Calculated properties

r2SCAN+rVV10 predicts that Li2PbBr4 (space group P4/mmm) has a share of Pb s in the valence edge of 30 %.